Computed values

Compound	Symmetry	Method	Result
MnAsO2(OH)	Cc, no. 9	BEEF-vdW	largest atomic magnetic moment 4.05 Bohr magnetons; spontaneous magnetization 0.00 T; energy of the lowest non-ferromagnetic order relative to the ferromagnetic state -58 meV per magnetic atom
ThGeF8	Pm	r²SCAN+rVV10	density ρ 5.18 g/cm^3; signed distance to the hull of all other phases (positive above) 20 meV/atom; cohesive energy per atom 5.24 eV atom⁻¹
LaO2	C2/m, no. 12	r2SCAN	density ρ 6.02 g/cm^3; signed distance to the hull of all other phases (positive above) 132 meV/atom; cohesive energy per atom 6.21 eV atom⁻¹
CsKV2Cl6	Pmmn, no. 59	r²SCAN+rVV10	density ρ 3.20 g/cm^3; signed distance to the hull of all other phases (positive above) 1 meV/atom; cohesive energy per atom 3.99 eV atom⁻¹
Cl2O4 (dichlorine tetroxide)	P2_1, no. 4	r²SCAN+D4	formation enthalpy 0.15 eV atom⁻¹
Cs3Sr2H7	I4/mmm, no. 139	PBE	mean atomic volume 25.3 Å^3/atom
TlSb2AsTe2	P-3m1, no. 164	r²SCAN+rVV10	magnetic moment per atom 0.00 μB/atom
Ca3MgNi6B2	R-3m	r2SCAN	density ρ 5.04 g/cm^3; signed distance to the hull of all other phases (positive above) 29 meV/atom; cohesive energy per atom 4.30 eV atom⁻¹; electronic DOS g(EF) 0.49 per eV per atom
Be2B2O5	Pna2_1, no. 33	evGW0	computed bandgap 11.74 eV
NdSiTe3	R-3, no. 148	PBE	density ρ 4.79 g/cm^3; signed distance to the hull of all other phases (positive above) 41 meV/atom
CeMgIrIn3	Cmcm, no. 63	r2SCAN	largest atomic magnetic moment 1.00 Bohr magnetons; abs((N_↑ − N_↓)/(N_↑ + N_↓)) at EF 0.0 %
Ba7Co2O10	Cmce, no. 64	r2SCAN	largest atomic magnetic moment 2.59 Bohr magnetons; spontaneous magnetization 0.00 T